Calculated properties

Crystal & Symmetry & Case & Theory & Perpendicular strain ε⊥ along the (10-10) normal [%] \\
\hline
CoPd & R-3m & +0.75% biaxial strain in the (10-10) plane & DFT (PBEsol) & -0.636 \\
Li2ClI & R-3m, #166 & -1.2% biaxial strain in the (10-10) plane & DFT-LDA & 0.852 \\
CuPt-ordered In2PAs & R3m, #160 & -1.5% biaxial strain in the (10-10) plane & r2SCAN meta-GGA & 1.141 \\
delafossite CuInO2 & R-3m & -0.8% biaxial strain in the (10-10) plane & DFT (PBE) & 0.799 \\
Sn2SSe & R-3m, #166 & -1% biaxial strain in the (10-10) plane & DFT (PBE) & 0.878 \\
GeSiCSn & R3m & -2.4% biaxial strain in the (10-10) plane & DFT (PBE) & 2.425 \\
Ba2PCl & R-3m, #166 & +1.5% biaxial strain in the (10-10) plane & DFT (PBEsol) & -1.089 \\
delafossite CuTaN2 & R-3m & -0.8% biaxial strain in the (10-10) plane & r2SCAN meta-GGA & 0.473 \\
Mg2Zn3O5 & R3m, #160 & -1% biaxial strain in the (10-10) plane & DFT (PBEsol) & 1.060 \\
CoNiSi4 & R-3m, #166 & +2% biaxial strain in the (10-10) plane & DFT (PBEsol) & -1.589 \\
Ge7Si3 & R3m, #160 & +0.8% biaxial strain in the (10-10) plane & DFT (PBE) & -0.357 \\
Nb2CN & R-3m, #166 & +0.5% biaxial strain in the (10-10) plane & DFT (PBEsol) & -0.319 \\
Mg6ZnO7 & R-3m & -1.5% biaxial strain in the (10-10) plane & DFT (PBEsol) & 0.786 \\
Ti4C3 & R-3m & +1.5% biaxial strain in the (10-10) plane & DFT (PBEsol) & -2.061 \\
Mo2Ru3 & R-3m, #166 & +1% biaxial strain in the (10-10) plane & DFT (PBE) & -0.901 \\
ScAlN2 & R3m, #160 & -0.75% biaxial strain in the (10-10) plane & DFT (PBEsol) & 0.635 \\